Compound & Symmetry & Functional & Remark & Formation enthalpy [eV/atom] \\
\hline
rhombohedral Ba2IN & R-3m & DFT-PBEsol & - & -1.22 \\
trigonal HfS4Se2Ti2 & P-3m1 & DFT-r2SCAN & doubtful: it includes the strain energy of another functional's geometry & -1.53 \\